| Formula | Theory | Distance to the nearest Ir atom (at its lowest site) [Å] | Height above the clean surface's outermost atom (at its lowest site) [Å] | Bader charge (at its lowest site) [e] | Magnitude of its Hirshfeld spin moment (at its lowest site) [μB] |
|---|---|---|---|---|---|
| Au adatom on Ir(110) | PBEsol | 2.69 | 1.41 | -0.16 | 0.00 |